DFT results

compound & space group & method & remark & interaxial angle β in the conventional cell [deg] \\
\hline
CdAu$_2$GeS$_3$Te & Cm, no. 8 & r2SCAN & doubtful: two programs disagree under PBEsol & 125.6 \\
ScGaSb2S6 & Pm & PBEsol & doubtful & 106.2 \\
Cu$_2$Ge$_3$O$_8$ & C2/m, no. 12 & HSE06 & not the ground state; doubtful: two programs disagree under PBEsol & 101.3 \\